[HISS+SOC] (010) disilver selenide surface (Pnma), 4.8 Å thick film: ionization potential = 6.47 eV
[GGA-PBEsol] MgTiCu4In2 (P4/mmm): density of states within about 0.4 eV of the Fermi level = 0.350 states/eV per atom
[HSE06 hybrid DFT] (001) Zr3Ti2N5 surface (I4/mmm), 11.1 Å thick film: calculated band gap = 0.00 eV
[rVV10] AgSe2O5 (P-1), Cu(Ag), substituted fraction x = 1/4: lattice constant a = 5.521 Å, lattice constant b = 6.743 Å, lattice constant c = 7.547 Å, mean distance from the doped site to its 4 nearest neighbours = 1.962 Å, change in volume per atom = -1.751 %
[HSE06+D3(BJ)] Ti3Te2 (I4/mmm), 2D sheet, 2 ML: density of states within about 0.2 eV of the Fermi level = 0.453 states/eV per atom
[r2SCAN meta-GGA] Cu4CaCdSi2Te8 (Amm2): hole mass (harmonic mean over directions) = 0.250 m_e, energy of mixing from Cu2CaSiTe4 and Cu2CdSiTe4 in the I-42m structure = 9.136 meV/atom
[GGA-PBEsol] (001) VNi3 surface (Pmmn), 8.7 Å thick film: surface energy = 2.63 J/m²
[r2SCAN meta-GGA] L21 TiPd2Sn, Pt(Pd), substituted fraction x = 1/16: density of states within about 0.4 eV of the Fermi level = 0.587 states/eV per atom
[r2SCAN meta-GGA] trinickel silicide (Pm-3m), Cd(Ni), substituted fraction x = 1/24: lattice constant a = 3.498 Å, mean distance from the doped site to its 12 nearest neighbours = 2.562 Å, change in volume per atom = 2.933 %
[r2SCAN meta-GGA] Sc5Bi4Te (I4/m): volume = 26.8 Å³ per atom
[r2SCAN meta-GGA] GaBP2 (Pmc2_1), Ge(Ga), substituted fraction x = 1/8: substitution energy = 1.67 eV
[HISS] (0001) hexagonal LaH3O3 surface, 7.6 Å thick film: electron affinity = 0.88 eV
[HISS] MnBiAsO5 (P-1), Cr substituting for Mn, 1 in 4 (remark: doubtful): calculated widest gap near the Fermi level = 3.462 eV
[GGA-PBEsol] Mg6Pd8SbAs (P2/m): volume = 15.8 Å³ per atom
[GGA-PBEsol] Pd2Ni2GeSi (P4mm), Fe(Ni), substituted fraction x = 1/8: density of states within about 0.4 eV of the Fermi level = 0.341 states/eV per atom
[r2SCAN meta-GGA] Ru5Rh3Pt2 (P3m1), Cu(Rh) (site 3 of 3), 8.33% Cu-doped: density of states within about 0.4 eV of the Fermi level = 1.122 states/eV per atom
[GGA-PBEsol] CrAlF6 (R-3), (11-20) surface, 12.4 Å film: largest spin moment on one atom = 2.498 μB
[r2SCAN meta-GGA] BaSrCu2O8 (P1): volume = 13.7 Å³ per atom
[HSE06 hybrid DFT] (110) Cs2ScAgF6 surface (Fm-3m), 6.3 Å thick film: ionization potential = 7.60 eV
[PBEsol+D3] CsRbInBr5 (Pmmm): elastic Debye temperature = 124.4 K
[rVV10] Hf3ZrSeTe7 (Cm), 2D sheet, 2 ML: cleavage energy = 0.42 J/m²
[r2SCAN meta-GGA] BeY3CrS7 (P6_3), neutral S(i), 24-atom simulation cell (remark: not the ground state): calculated widest gap near the Fermi level = 0.836 eV, calculated gap between filled and empty levels = 0.836 eV
[GGA-PBEsol] AgSn2TeSe3 (R-3m), neutral Sn-on-Te antisite, 28-atom cell: density of states within about 0.4 eV of the Fermi level = 0.347 states/eV per atom
[GGA-PBEsol] CsTlCu2Cl4 (I222): volume = 29.6 Å³ per atom